DFT results

compound	space group	theory	net magnetization [Bohr magnetons per atom]
CuNb4Se8	C2/m, monoclinic	r²SCAN+rVV10	0.0